formula	space group	method	states at the Fermi level [per eV per atom]
monoclinic Au₂La₆NPt	P2₁/c, monoclinic	r2SCAN meta-GGA	0.76
rhombohedral GaRu₄ScZr₂	R3̄m, rhombohedral	r2SCAN meta-GGA	0.48
orthorhombic Al₆CoGa₂	Immm, orthorhombic	r2SCAN meta-GGA	0.20
cubic CuFe₃O₁₂Sr₄	Im3̄m, cubic	r2SCAN+U	0.33